TASK gives AgZnGaS3 (space group No. 8) a computed excess of the least direct gap over the band gap in TASK of 0.06 eV. r2SCAN gives La4InS3 (space group No. 221) a phonon-limited resistivity at 300 K of 23.1 μΩ cm.